## Ge4Se2STe (space group No. 65)
DFT-HSE06 results
volume per atom: 23 Å³/atom

## HfO2 (space group No. 31)
TASK results
calculated Eg (direct): 5.476 eV
measured: HfO2 (phase not stated): smallest direct gap 5.9 eV

## GaSb4As5 (space group No. 8)
DFT-PBEsol results
directional harmonic mean hole mass ⟨1/mh*⟩⁻¹: 0.346 m_e

## Bi2Te3-type In2Te3 (space group No. 166), -1.2% uniaxial strain along [0001]
DFT (LDA) results
DOS near EF (about ±0.2 eV): 0.315 states/eV per atom

## AlZn2SbSO5 (space group No. 1)
r²SCAN+D3(BJ) results
electron band mass: 0.26 m_e

## TlK4CuO2S (space group No. 123)
MS-B86bl results
remark: doubtful
directional harmonic mean hole mass ⟨1/mh*⟩⁻¹: 4.641 m_e

## Sr3S2Se (space group No. 164)
PET-OMAD-S (machine-learned potential) results
remark: without LO-TO splitting
highest phonon wavenumber at q = 0 (without LO–TO splitting): 253 1/cm

## La3RuZn2 (space group No. 123), -1.6% biaxial strain in the (001) plane
LAK results
DOS near EF (about ±0.2 eV): 0.902 states/eV per atom

## ZrPtSn (space group No. 216)
DFT-PBEsol results
calculated Eg: 1.0 eV

## CrRh4 (space group No. 87)
WC results
ΔEf: -0.1 eV/atom

## NaYRuH6 (space group F-43m), -2.4% biaxial strain in the (111) plane
GLLB-SC results
calculated Eg (direct): 4.764 eV

## SnPbS4 (space group No. 14)
DFT-r2SCAN results
remark: doubtful: the gap is so narrow that the bands may be inverted
directional harmonic mean hole mass ⟨1/mh*⟩⁻¹: 0.171 m_e

## NaRhF6 (space group No. 148)
DFT-PBEsol results
remark: without LO-TO splitting
highest phonon wavenumber at q = 0 (without LO–TO splitting): 631 1/cm

## Cs3O4F (space group No. 139)
DFT-r2SCAN results
ΔEf: -1.3 eV/atom

## BeZn3S4 (space group No. 215)
mBJ results
electron band mass: 0.30 m_e

## Ca4Po3Te (space group No. 221), +2.4% biaxial strain in the (001) plane
PET-MAD-S 1.6 (machine-learned potential) results
strain-induced change in total energy: 10.40 meV per atom
average in-plane stress (tensile positive): 1.915 GPa

## Cd2Zn5S7 (space group R3m)
Stillinger-Weber (force field) results
Voigt–Reuss–Hill shear modulus: 32.83 GPa
E_VRH: 86.84 GPa
C11: 132.3 GPa
C12: 57.30 GPa
C13: 56.17 GPa
C33: 130.5 GPa

## TiTaGe2 (space group No. 47)
DFT-HSE06 results
remark: without LO-TO splitting
highest phonon wavenumber at q = 0 (without LO–TO splitting): 331 1/cm

## MgBeGe2P4 (space group No. 82), -1% biaxial strain in the (110) plane
DFT-HSE06 results
unit cell dimension c: 10.60 Å
crystallographic density Dx: 3.239 g/cm^3
average nearest-neighbor distance ⟨dNN⟩: 2.264 Å
min. P–1NN distance: 2.192 Å
largest P–ligand distance in the first coordination shell: 2.465 Å
strain component in the direction normal to (110): 0.639 %

## MgTi2C (space group No. 160)
DFT-PBEsol results
lowest zone-centre optic mode frequency (negative when imaginary): 114.3 1/cm

## Cs2VMnF6 (space group No. 225)
DFT-HSE06 results
crystallographic density Dx: 5.004 g/cm^3
average nearest-neighbor distance ⟨dNN⟩: 2.328 Å
cell length a: 8.639 Å
average distance from the Cs site to its 12 nearest neighbors: 3.054 Å

## Rh6CuNiAl4 (space group I4/mmm)
DFT-r2SCAN results
DOS near EF (about ±0.4 eV): 0.505 states/eV per atom
spin polarization P close to the Fermi level: -26.06 %
highest Γ-point phonon frequency of the simulation cell: 374.6 1/cm
maximum site-projected spin moment: 1.157 μ_B

## Sr2AlO4 (space group No. 139)
DFT-HSE06 results
bulk elastic modulus: 119 GPa

## Ba2AuSb (space group No. 225)
DFT-r2SCAN results
cell length a: 8.265 Å
crystallographic density Dx: 6.981 g/cm^3
average nearest-neighbor distance ⟨dNN⟩: 3.579 Å